Computed values

| formula | system | functional | lowest Wiberg bond order from Ga to ammonia | highest Wiberg bond order from Ga to ammonia | lowest Wiberg bond order from Ga to water | highest Wiberg bond order from Ga to water |
|---|---|---|---|---|---|---|
| aqueous [Ga(NH3)2(H2O)4]³⁺ | octahedral, singlet | ωB97M-V/SMD//B3LYP-D4 with no outer waters | 0.48 | 0.49 | 0.37 | 0.38 |